Simulation summary

rhombohedral ordered Sc₀.₆In₀.₄N in R3̄m by MACE-MPA-0 (machine-learned potential) → second-order elastic constant C44 88.34 GPa, Poisson's ratio from the Hill-averaged bulk and shear moduli 0.247, polycrystalline P-wave velocity 7.269 km/s, polycrystalline transverse sound velocity 4.213 km/s, Debye temperature (elastic) 607.2 K
Sc3BSn in Pm-3m by DFT (PBEsol) → formation enthalpy -0.64 eV/atom
hexagonal Mg₃SSe₂ in P6̄m2 by DFT (PBE) → reciprocal of the direction-averaged inverse hole effective mass 0.574 mₑ
ZrPtSSe3, sheet by DFT (PBE) → calculated band gap Eg 0.56 eV